Cu(Ge) in zinc-blende GeSi (space group F-43m, No. 216) was studied in DD-RSH-CAM (remark: a charge may not be stable; this method missed its lab check on levels), where its luminescence band width at 300 K for capture of an electron by the defect with charge 0 equals 0.24 eV. Fe(i) in rhombohedral BaTiO3 (space group R3m, No. 160) was studied in DD-RSH-CAM (remark: a lower state may be missing; a charge may not be stable; this method missed its lab check on levels), where its photoluminescence linewidth at 300 K for recombination of a valence-band hole with the defect in charge state +2 equals 0.84 eV. Be(Ge) in rutile GeO2 was studied in HSE06 hybrid DFT (remark: a charge may not be stable), where its luminescence band width at 300 K for capture of an electron by the defect with charge -1 equals 0.78 eV. Interstitial Ti in wurtzite BeO (space group P63mc) was studied in HSE06 hybrid DFT (remark: a lower state may be missing; the guest may have taken a host atom's site; this method missed its lab check on levels), where its photoluminescence linewidth at 300 K for recombination of a valence-band hole with the defect in charge state +1 equals 0.92 eV. Within DD-RSH-CAM, a vanadium substitutional on scandium in ScAl7N8 (scandium aluminum nitride) (space group Cm, No. 8) (alloy with ordered site occupancies) (remark: this method missed its lab check on levels) is found to have a luminescence band width at 300 K for capture of an electron by the defect with charge +1 of 0.72 eV. Within DD-RSH-CAM, Ce(Al) in rhombohedral LaAlO3 (remark: not checked against measurements) is found to have a photoluminescence linewidth at 300 K for recombination of a valence-band hole with the defect in charge state 0 of 0.77 eV. Ge on Mg's site in MgZn3Se4 (space group P-43m) (an ordered alloy) was studied in HSE06 hybrid DFT (remark: a charge may not be stable), where its luminescence band width at 300 K for capture of an electron by the defect with charge +2 equals 0.44 eV. W(Al) in Al2SbAs (space group P-4m2, No. 115) (alloy with ordered site occupancies) was studied in HSE06 hybrid DFT, where its photoluminescence linewidth at 300 K for recombination of a valence-band hole with the defect in charge state 0 equals 0.26 eV. Within DD-RSH-CAM, Pt on Al's site in InAl3P4 (space group P-43m) (an ordered alloy) is found to have a photoluminescence linewidth at 300 K for recombination of a valence-band hole with the defect in charge state -1 of 0.27 eV. Within HSE06 hybrid DFT, I(P) in zinc-blende AlP (space group F-43m, No. 216) (remark: a charge may not be stable) is found to have a photoluminescence linewidth at 300 K for recombination of a valence-band hole with the defect in charge state +1 of 0.32 eV. Nb(Y) in YAl3N4 (yttrium aluminum nitride) (space group Cm, No. 8) (alloy with ordered site occupancies) was studied in DD-RSH-CAM, where its photoluminescence linewidth at 300 K for recombination of a valence-band hole with the defect in charge state +1 equals 0.63 eV. K(In) in InAlP2 (indium aluminum phosphide) (space group P-4m2, No. 115) was studied in DD-RSH-CAM, where its photoluminescence linewidth at 300 K for recombination of a valence-band hole with the defect in charge state -2 equals 0.32 eV.